{"compound": "monoclinic hafnium dioxide", "system": "Rh-for-Hf substitution (Rh_Hf), charge 0, spin 1/2, about C1 symmetry, nucleus: O with 1 Rh at 1.91 Å and 2 Hf at 2.09 to 2.16 Å, 1.91 Å from the atom with the most spin", "method": "DFT-HSE06", "isotropic ¹⁷O hyperfine coupling a [MHz]": -7.54, "axial ¹⁷O hyperfine coupling b (A∥ = a + 2b) [MHz]": -18.6, "quadrupole coupling eQVzz/h of ¹⁷O [MHz]": -6.03, "field-gradient asymmetry η": 0.63, "net spin on the atom (in its Voronoi cell) [electrons]": 0.098, "net s spin on the atom (in its PAW sphere) [electrons]": 0.001}
{"compound": "Mg-decorated Σ9 (114)[1-10] symmetric tilt grain boundary in fcc Cu", "system": "replacing Cu, 3.69 solute atoms per nm²", "method": "PBEsol + Landauer transport", "remark": "the same calculation in r2SCAN missed its lab check on pure metals' clean boundaries; a lower structure may exist; may not be converged", "specific resistance added to the clean boundary's [fΩ m²]": 0.014, "specific resistance [fΩ m²]": 0.132, "mean electron reflection probability [%]": 13.0, "Landauer conductance per area [×10¹⁵ S/m²]": 0.9874}
{"compound": "β-silicon nitride", "system": "pair made of an Al-for-Si substitution and a vacant N site (Al_Si–Va_N), N site with 3 Si ligands, mean bond length 1.73 Å, net spin moment 0 μB when the charge is 0 and 1 μB when it is -1", "method": "HISS", "remark": "such values missed their lab check", "emission width at 0 K (electron capture at charge 0) [eV]": 0.58, "emission width at 0 K (hole capture at charge -1) [eV]": 0.56}
{"compound": "C2H5 adsorbed on Ir(111) precovered with 1.9 (EtCp) per nm²", "system": "1.61 nm² cell", "method": "r2SCAN+rVV10//rev-vdW-DF2", "remark": "the same calculation in rev-vdW-DF2 missed its lab check on clean surfaces; the clean surface's cell may differ in width", "change in adsorption energy from the clean surface (positive if weaker) [eV]": 0.07}
{"compound": "InGaZnO4 (R3m) containing 1.4×10²¹ cm⁻³ of Sc_Ga defects (11.1% of Ga sites)", "system": "Ga and Zn on separate crystal planes, periodically arranged neutral dopants, cell fixed to the undoped r2SCAN one, spin-orbit interaction omitted", "method": "DFT-r2SCAN", "remark": "not checked against measurements", "number of free carriers per dopant in the host's bands": 0.00}
{"compound": "reaction of GeH2F2 with HF to form GeHF3 and H2 in the gas phase", "method": "r2SCAN-D4//ωB97X-D3(BJ)", "reaction enthalpy at 298 K [kJ/mol]": -67.4}
{"compound": "clean Si(001)-2×1, strained by +1.5% in its plane", "system": "neutral P atom on Si's site, 2.44 nm² cell", "method": "r2SCAN+rVV10", "remark": "this method missed its lab check; the reference's carrier lies at the surface, so it depends on that one's depth", "segregation energy from the ninth atomic layer to the sixth atomic layer (negative if favourable) [eV]": -0.12}
{"compound": "atomic Cl adsorbed on Si-terminated MnP-type RhSi(011) (axes b < a < c) precovered with 7.6 Cl per nm²", "system": "cell cross-section 1.58 nm^2", "method": "RPBE//rev-vdW-DF2", "remark": "the same calculation in rev-vdW-DF2 missed its lab check on clean surfaces", "adsorption energy (negative if bound) [eV]": -1.70, "change in adsorption energy from the clean surface (positive if weaker) [eV]": 1.60}
{"compound": "hexagonal lanthanum(III) oxide", "system": "Cu-for-La substitution (Cu_La), charge +1, spin 1/2, about C1 symmetry, nucleus: La with 7 O at 2.34 to 2.82 Å, 2.73 Å from the atom with the most spin", "method": "DFT-HSE06", "remark": "a lower, rearranged state exists", "net spin on the atom (in its Voronoi cell) [electrons]": -0.005, "net p spin on the atom (in its PAW sphere) [electrons]": -0.001, "net d spin on the atom (in its PAW sphere) [electrons]": -0.002, "net f spin on the atom (in its PAW sphere) [electrons]": -0.001}
{"compound": "4H-silicon carbide", "space_group": "P63mc, no. 186", "system": "pair made of a Cl-for-C substitution and a N-for-C substitution (Cl_C–N_C), 4H polytype, charge -1, spin 1/2, on the hexagonal site of C and the hexagonal site of C, about C1 symmetry, nucleus: Si with 4 C at 1.88 to 1.89 Å, 2.68 Å from the atom with the most spin", "method": "r2SCAN on HSE06 geometries", "net spin on the atom (in its Voronoi cell) [electrons]": 0.059}
{"compound": "Al(CH3)2* on Al-terminated θ-CuAl2(001) with 6.8 I* per nm² already present", "system": "cell cross-section 1.46 nm^2", "method": "rev-vdW-DF2", "remark": "this method missed its lab check on clean surfaces", "formation energy (against Al(s), CH4(g) and H2(g)) [eV]": 0.45}
{"compound": "reaction of SiCl2F2 with HF to form SiClF3 and HCl in the gas phase", "method": "PW6B95-D3(BJ)//ωB97X-D3(BJ)", "reaction enthalpy at 298 K [kJ/mol]": -54.2}
{"compound": "ordered Hf0.5Zr0.5O2", "space_group": "Pc, no. 7", "system": "pair made of a Mg-for-Hf substitution and a Si-for-Hf substitution (Mg_Hf–Si_Hf), polar orthorhombic phase, Hf and Zr in alternate (001) planes, charge -1, spin 1/2, about C1 symmetry, nucleus: Hf with 7 O at 2.08 to 2.22 Å, 3.51 Å from the atom with the most spin", "method": "DFT-HSE06", "remark": "this charge is never the stable one; the isotropic part lacks core polarization", "principal ¹⁷⁷Hf hyperfine value (smallest in size) [MHz]": -6.55, "principal ¹⁷⁷Hf hyperfine value (middle in size) [MHz]": -6.97, "principal ¹⁷⁷Hf hyperfine value (largest in size) [MHz]": -7.27}
{"compound": "amorphous In-Ga-Zn oxide (In:Ga:Zn = 2:1:2)", "system": "O atom (bonded to 1 In and 3 Zn at 1.95 to 2.10 Å), defect-free, quenched sample 5", "method": "LAK on r2SCAN geometries", "remark": "such values missed their lab check; a learned potential made the glass", "quadrupole coupling C_Q of ¹⁷O [MHz]": 1.89}
{"compound": "SiH3Cl(ads) → SiH3(ads) + Cl(ads) on TiSi2(111) (C54 phase, Si termination, I precoverage 5.9 nm⁻²)", "system": "cell cross-section 1.36 nm^2", "method": "r2SCAN+rVV10//rev-vdW-DF2", "remark": "the same calculation in rev-vdW-DF2 missed its lab check on clean surfaces' barriers; the layer has a lower arrangement that the search missed; the surface itself rearranges; the path may rise further; only an estimate, as no saddle converged", "activation barrier from the adsorbed reactant [eV]": 0.58, "energy of the transition state relative to the gas-phase reactant [eV]": 0.30}
{"compound": "(110)-oriented α-PdCl2", "system": "reaction Pd(OH)2* → Pd vacancy + Pd(OH)2(g) at a top Pd atom (originally bonded to 4 Cl), 1.55 nm^2 surface supercell", "method": "rev-vdW-DF2//r2SCAN+rVV10", "remark": "not checked against measurements", "desorption energy of the etch product [eV]": 4.75}